Computed values

Within DFT (r2SCAN), LiVTe2 (P63/mmc) (-1% biaxial strain in the (0001) plane) is found to have an E<sub>strained</sub> − E<sub>unstrained</sub> of 1.685 meV per atom and a half-trace of the in-plane stress tensor (compression negative) of -1.249 GPa.